Simulation summary

We ran WC on F incorporated on the N sublattice in MoN (molybdenum mononitride) [P6<sub>3</sub>/mmc] (1 in 16) and found that its average DOS within approximately ±0.4 eV of the Fermi level is 0.472 states/eV per atom.
When Pb incorporated on the Bi sublattice in BiZrY [I4/mmm] (1 in 10) is calculated with vdW-DF3-opt2, the average DOS within approximately ±0.4 eV of the Fermi level is 0.990 states/eV per atom.